First-principles data

* reaction acac* + HI* → Hacac* + I* on Ir(111), Hacac: acetylacetone (enol), acac: acetylacetonate: optB88-vdW//rev-vdW-DF2 (remark: the same calculation in rev-vdW-DF2 missed its lab check; the path may rise further; only an estimate, as no saddle converged) activation barrier from the separately adsorbed reactants 0.61 eV
* the reaction CH2C(O)CC(C)O* + O* → CHC(O)CC(C)O* + OH* on Mo(321): RPBE//rev-vdW-DF2 activation barrier from the separately adsorbed reactants 1.17 eV
* the reaction Ru(EtCp)(dmpd)* + O* → Ru(CH3C(CH2)CHC(CH2)CH2)(EtCp)* + OH* on Ru(10-15), dmpd: 2,4-dimethylpentadienyl: optB88-vdW//rev-vdW-DF2 (remark: the same calculation in rev-vdW-DF2 missed its lab check; the barrier may be too low, as DFT didn't follow the whole path; the barrier may be far too high, as the path may not begin at the reactant's lowest pose) activation barrier from the separately adsorbed reactants 2.34 eV
* reaction Rh(chd)* + O* → Rh* + cyclo[CH(O)CHCH2CH2CHCH]* on Rh(211), chd: 1,3-cyclohexadiene: RPBE//rev-vdW-DF2 (remark: the barrier may be too low, as DFT didn't follow the whole path) activation barrier from the separately adsorbed reactants 2.89 eV
* *CCHCHCHCO + *O → *CCHCCHCO + *OH on Co(0001): rev-vdW-DF2 (remark: this method missed its lab check) activation barrier from the separately adsorbed reactants 1.40 eV